DFT results

PBE+U run on Eu2HfTiO6 (Fm-3m) finished: energy of formation = -3.64 eV per atom
PET-OMAD-S (machine-learned potential) run on rhombohedral In2PBi (#160) finished: volume = 31.2 Å³ per atom